Simulation summary

Task: estimate the PBE0-D3(BJ)//ωB97X-D3(BJ) result for dissociative electron attachment to gas-phase NHBr2 yielding Br⁻ and NHBr (remark: not checked against measurements).
Answer: thermochemical onset at 0 K -1.67 eV

Task: estimate the CCSD(T)//ωB97X-D3(BJ) result for dissociative electron attachment to gas-phase GeH3Br yielding Br⁻ and GeH3 (remark: not checked against measurements).
Answer: thermochemical onset at 0 K 0.21 eV

Q: What does r²SCAN-D4//ωB97X-D3(BJ) give for dissociative electron attachment to gas-phase TaH2F2 yielding F⁻ and TaH2F (remark: not checked against measurements)?
A: The thermochemical onset at 0 K is 3.42 eV.

Task: estimate the B2GP-PLYP-D3(BJ)//ωB97X-D3(BJ) result for dissociative electron attachment to gas-phase CrOCl yielding Cl⁻ and CrO (remark: not checked against measurements; spin-contaminated).
Answer: thermochemical onset at 0 K 0.93 eV

Task: estimate the ωB97M-V//ωB97X-D3(BJ) result for F⁻ loss from gaseous TiF4(py) upon electron attachment to leave TiF3(py) (py: pyridine) (remark: not checked against measurements).
Answer: thermochemical onset at 0 K 1.87 eV

Q: What does B2GP-PLYP-D3(BJ)//ωB97X-D3(BJ) give for electron-impact cracking of Sn(NH2)2 gas to Sn(NH2)⁺ + NH2 + 2e⁻ (remark: not checked against measurements)?
A: The thermochemical onset at 0 K is 9.77 eV.

Q: What does r²SCAN-D4//ωB97X-D3(BJ) give for the gas-phase dissociative ionization e⁻ + Ru(PhEt) → Ru + PhEt⁺ + 2 e⁻ (PhEt: ethylbenzene) (remark: not checked against measurements; an atom's spin-orbit lowering may be too small)?
A: The thermochemical onset at 0 K is 10.37 eV.

Task: estimate the PBE0-D3(BJ)//ωB97X-D3(BJ) result for the gas-phase dissociative electron attachment e⁻ + AlH2(OMe) → AlH(OMe)⁻ + H (remark: not checked against measurements).
Answer: thermochemical onset at 0 K 2.30 eV

Q: What does B2GP-PLYP-D3(BJ)//ωB97X-D3(BJ) give for the gas-phase dissociative electron attachment e⁻ + Ge(O)Me2 → GeMe2 + O⁻ (remark: not checked against measurements; a structure keeps a stray imaginary mode)?
A: The thermochemical onset at 0 K is 3.46 eV.

Task: estimate the r²SCAN-D4//ωB97X-D3(BJ) result for the gas-phase dissociative ionization e⁻ + RhCl(OH) → RhCl + OH⁺ + 2 e⁻ (remark: not checked against measurements).
Answer: thermochemical onset at 0 K 16.20 eV

Task: estimate the r²SCAN-D4//ωB97X-D3(BJ) result for the gas-phase dissociative electron attachment e⁻ + InMe2(OPh) → InMe2 + OPh⁻ (remark: not checked against measurements).
Answer: thermochemical onset at 0 K 0.55 eV

Task: estimate the r²SCAN-D4//ωB97X-D3(BJ) result for the gas-phase dissociative ionization e⁻ + SiH3Et → SiH2Et⁺ + H + 2 e⁻ (remark: not checked against measurements).
Answer: thermochemical onset at 0 K 10.90 eV

Q: What does ωB97M-V//ωB97X-D3(BJ) give for the gas-phase dissociative ionization e⁻ + TiCl4(AsH3) → TiCl3(AsH3) + Cl⁺ + 2 e⁻ (remark: not checked against measurements)?
A: The thermochemical onset at 0 K is 16.07 eV.

Q: What does CCSD(T)//ωB97X-D3(BJ) give for the gas-phase dissociative electron attachment e⁻ + Si2Me6 → SiMe3⁻ + SiMe3 (remark: not checked against measurements)?
A: The thermochemical onset at 0 K is 2.53 eV.

Task: estimate the ωB97M-V//ωB97X-D3(BJ) result for the gas-phase dissociative ionization e⁻ + Ta(OEt)3 → Ta(OEt)2 + OEt⁺ (rearranged) + 2 e⁻ (remark: not checked against measurements; a ground state's spin is unsure).
Answer: thermochemical onset at 0 K 10.99 eV

Task: estimate the r²SCAN-D4//ωB97X-D3(BJ) result for the gas-phase dissociative ionization e⁻ + AlH2(SH) → AlH(SH) + H⁺ + 2 e⁻ (remark: not checked against measurements).
Answer: thermochemical onset at 0 K 16.98 eV

Q: What does CCSD(T)//ωB97X-D3(BJ) give for the gas-phase dissociative electron attachment e⁻ + Ca(O2CH)2 → Ca(O2CH)⁻ + O2CH (remark: not checked against measurements)?
A: The thermochemical onset at 0 K is 5.07 eV.

Q: What does PBE0-D3(BJ)//ωB97X-D3(BJ) give for the Cl⁻ + La channel in DEA to gaseous LaCl (remark: not checked against measurements; includes a large, rough spin-orbit shift; a ground state's spin is unsure; an atom's spin-orbit lowering may be too small)?
A: The thermochemical onset at 0 K is 1.56 eV.

Task: estimate the ωB97M-V//ωB97X-D3(BJ) result for the gas-phase dissociative ionization e⁻ + FeCpH → FeCp + H⁺ + 2 e⁻ (remark: not checked against measurements; a ground state's spin is unsure).
Answer: thermochemical onset at 0 K 16.73 eV

Task: estimate the ωB97M-V//ωB97X-D3(BJ) result for the gas-phase dissociative ionization e⁻ + SiEtCl3 → SiEtCl2 + Cl⁺ + 2 e⁻ (remark: not checked against measurements).
Answer: thermochemical onset at 0 K 17.87 eV

Task: estimate the r²SCAN-D4//ωB97X-D3(BJ) result for the gas-phase ion-pair formation e⁻ + HfMeF → HfF⁺ + CH3⁻ + e⁻ (remark: not checked against measurements; the spin-orbit correction may lower a closed shell slightly too much).
Answer: thermochemical onset at 0 K 10.09 eV

Q: What does ωB97M-V//ωB97X-D3(BJ) give for dissociative ionization of gas-phase SnCl2(AsH3) by electron impact to give SnCl(AsH3)⁺ + Cl + 2e⁻ (remark: not checked against measurements)?
A: The thermochemical onset at 0 K is 10.40 eV.

Task: estimate the CCSD(T)//ωB97X-D3(BJ) result for dissociative electron attachment to gas-phase Al(AsH3) giving Al⁻ + AsH3 (remark: not checked against measurements).
Answer: thermochemical onset at 0 K -0.26 eV

Task: estimate the CCSD(T)//ωB97X-D3(BJ) result for the electron-induced loss of a singly charged chlorine cation from gas-phase MnOCl2 leaving neutral MnOCl and 2 free electrons (remark: not checked against measurements; some of this molecule's thresholds have a large triples correction; spin-contaminated).
Answer: thermochemical onset at 0 K 15.84 eV

Task: estimate the B2GP-PLYP-D3(BJ)//ωB97X-D3(BJ) result for the gas-phase ion-pair formation e⁻ + Mg(NH2) → Mg⁺ + NH2⁻ + e⁻ (remark: not checked against measurements).
Answer: thermochemical onset at 0 K 8.83 eV

Q: What does B2GP-PLYP-D3(BJ)//ωB97X-D3(BJ) give for electron attachment to an isolated IrCl(PF3) molecule with dissociation into neutral IrCl and the PF3⁻ anion (remark: not checked against measurements)?
A: The thermochemical onset at 0 K is 2.88 eV.

Q: What does ωB97M-V//ωB97X-D3(BJ) give for the gas-phase dissociative ionization e⁻ + OsCp → Os⁺ + Cp + 2 e⁻ (remark: not checked against measurements; a structure keeps a stray imaginary mode)?
A: The thermochemical onset at 0 K is 11.59 eV.

Task: estimate the r²SCAN-D4//ωB97X-D3(BJ) result for the gas-phase ion-pair formation e⁻ + CuH(dmap) → CuH⁻ + dmap⁺ (rearranged) + e⁻ (dmap: 1-dimethylamino-2-propoxo) (remark: not checked against measurements).
Answer: thermochemical onset at 0 K 7.35 eV

Task: estimate the ωB97M-V//ωB97X-D3(BJ) result for electron-impact ion-pair formation from gas-phase MoO2HCl giving rearranged Mo(O)HCl⁺ and O⁻ (remark: not checked against measurements; unsure, as CCSD(T) disagrees).
Answer: thermochemical onset at 0 K 13.03 eV

Q: What does r²SCAN-D4//ωB97X-D3(BJ) give for the gas-phase dissociative ionization e⁻ + Hf(NMe2)(OEt) → Hf(OEt) + NMe2⁺ + 2 e⁻ (remark: not checked against measurements; a ground state's spin is unsure; the ion is taken intact, though it has a lower isomer)?
A: The thermochemical onset at 0 K is 12.21 eV.

Q: What does CCSD(T)//ωB97X-D3(BJ) give for electron-impact cracking of Mo(CO)(NH3) gas to Mo(NH3)⁺ + CO + 2e⁻ (remark: not checked against measurements)?
A: The thermochemical onset at 0 K is 6.66 eV.

Q: What does PBE0-D3(BJ)//ωB97X-D3(BJ) give for the gas-phase dissociative ionization e⁻ + Cu(acac)(NH3) → Cu(NH3)⁺ + acac + 2 e⁻ (acac: acetylacetonato) (remark: not checked against measurements)?
A: The thermochemical onset at 0 K is 9.77 eV.